With r²SCAN+rVV10, we obtain for Mn₂SCl₂ (P3̄m1, No. 164) a V/N of 20 Å³/atom.

With DFT-PBE, we obtain for AuCu3-type ThSn₃ (Pm3̄m, No. 221) a volumetric mass density of 9.05 g/cc, an energy above the convex hull of competing phases of -21 meV/atom, a cohesive energy per atom of 4.39 eV atom⁻¹ and a DOS at EF of 0.76 per eV per atom. In the lab, it shows a density of 9.3 g/cm³ (L12, 298 K, X-ray powder diffraction).

Calculations on Y₅Ni₂Pb (I4/mcm, No. 140) with DFT-r2SCAN yield a V/N of 25 Å³/atom.

Calculations on BaBeSiO₄ (P6₃, No. 173) with DFT-r2SCAN yield a volumetric mass density of 4.36 g/cc, an energy above the convex hull of competing phases of -15 meV/atom and a cohesive energy per atom of 6.31 eV atom⁻¹.

Calculations on NiZrS₂ (P2/m, No. 10) with DFT-r2SCAN yield a V/N of 17 Å³/atom.

Calculations on TbZrP₂ (R3̄m, No. 166) with DFT-r2SCAN yield a ΔEf of -1.7 eV atom⁻¹.

With DFT-PBE, we obtain for the (110) surface of B2 PdBe (Pm-3m) a work function φ of 5.0 eV.

With r²SCAN, we obtain for (Be, Te) co-doped GaAs–25% AlAs (10^18.35 cm⁻³ Be, 10^17.4 cm⁻³ Te) annealed at 400 °C after growth at 400 °C in 10^−1 bar of hydrogen at anion share 1 (remark: in holes, at the solubility limit) a base-10 logarithm of the doping limit per cm³ of 18.55.